Calculated properties

According to a mean-field microkinetic model on r²SCAN+rVV10//rev-vdW-DF2 (worse than guessing on published processes), the Ir(C2H4)2(acac)/HCOOH thermal ALD process for Ir on Ir(211) (doses: 10 Pa for 2 s then 100 Pa for 10 s, with 5 s purges, acac: acetylacetonate) (remark: this model missed its lab check; every site acts as a step edge in the model; the model has no sink for the precursor's carbon, so any that stays limits growth; no sign that the precursor is stable) has a top of the ALD temperature window over a 50 to 400 °C sweep of 400 °C.